formula	space group	system	theory	result
hexagonal Ag$_{35}$Ba	P$\bar{6}$m2	-	r²SCAN	net spin moment 0.00 μB per atom
rhombohedral Cd$_{2}$Ca$_{2}$SrAs$_{2}$Se$_{2}$	R$\bar{3}$m	-	r²SCAN	G-modulus 33 GPa; Young modulus 81 GPa
orthorhombic Be$_{7}$Co$_{4}$Ti$_{3}$Si(0 1 3) surface	Immm	non-spin-polarized	r²SCAN	γ$_{surf}$ 2.59 J m⁻²
CuZr4Sn3Te4	P-42m	-	PBEsol	calculated electronic band gap 0.00 eV
NiCuGa3	P3m1	-	r²SCAN	G-modulus 67 GPa; Young modulus 171 GPa
monoclinic HgAg$_{2}$GeSe$_{2}$S$_{2}$	C2	-	r²SCAN	calculated electronic band gap 0.56 eV
trigonal BiTe	P$\bar{3}$m1	-	r2SCAN+D4	bulk elastic modulus 29 GPa
PdPt3Hg4	P4/mmm	-	PBEsol	volume per atom 17.1 Å3/atom
KAl3O5	P212121	(120) surface	r²SCAN	γ$_{surf}$ 1.17 J m⁻²
orthorhombic Bi$_{2}$Ca$_{2}$O$_{7}$	Imma	-	r²SCAN	G-modulus 69 GPa; Young modulus 174 GPa
orthorhombic LiNaTe	Pnma	-	r2SCAN+rVV10	net spin moment 0.00 μB per atom
tetragonal ReFe$_{2}$Si	I4/mmm	-	r²SCAN	net spin moment 0.00 μB per atom